DFT results

When a surface Zr atom (bonded to 6 O, and to Cl of the adsorbate; 1.4 Å below the adsorbate-free surface's top heavy atom; one of 4 alike) beside the adsorbed product of the step HfCl3* → HfCl2* + Cl* (earlier: HfCl4 dissociates at its bond to Cl) on clean (-111) face of ZrO2 in the monoclinic phase (coverage 0.75 per nm²) is calculated with r2SCAN ΔSCF on r2SCAN+rVV10 geometries (remark: its lab check passed, but had no case like this; the product may have lower forms; less sure for a transition metal in a compound), the Zr 3d5/2 binding energy shift relative to the substrate peak is 0.18 eV, the initial-state component of the Zr 3d5/2 binding energy shift with respect to the substrate line is 0.17 eV and the ΔBE_final(Zr 3d5/2) vs. substrate peak is 0.01 eV.